Simulation summary

compound & symmetry & method & frequency of the lowest Γ-point optical mode (negative values denote imaginary frequencies) [cm⁻¹] \\
\hline
Ba2NaKBr6 & R3, #146 & MACE-MPA-0+D3(BJ) (machine-learned potential) & 40.39 \\